Calculated properties

1. Hf2Sn [I4/mmm]: HISS computed band gap 0.00 eV
2. Re6AlGe [Pm-3]: DFT-HSE06 computed band gap 0.00 eV
3. CsCaCl3 [P4/mbm]: DD-PBE0 computed band gap 8.67 eV
4. LaMn2Ge2N [Cmmm], -1% biaxial strain in the (001) plane: PBEsol+DMFT computed band gap 0.00 eV
5. AlBN2 [Pm], +3.6% biaxial strain in the (100) plane: DD-PBE0 computed band gap 3.22 eV
6. ordered Sn0.5Ge0.5 [R-3m], +1% biaxial strain in the (0001) plane: DFT-HSE06 computed band gap 0.00 eV
7. Cs2AuAs [Cmcm], at 6 GPa: TASK computed band gap 1.30 eV
8. ordered In0.5Ga0.5S [P2_1/m]: DFT-HSE06 computed band gap 1.53 eV
9. AlZr3 [P-6m2]: WC computed band gap 0.00 eV [measured: AlZr3 (Pm-3m): band gap = 0 eV (a metal, no gap)]
10. ordered KNa0.5Li0.5S [P-4m2]: rMGGAC computed band gap 4.19 eV
11. CsSbCl6 [R-3], +2.4% biaxial strain in the (0001) plane: DFT (LDA) computed band gap 1.49 eV
12. Pb2Fe2OS2F2 [I4/mmm]: DFT-HSE06 (remark: doubtful) computed band gap 1.61 eV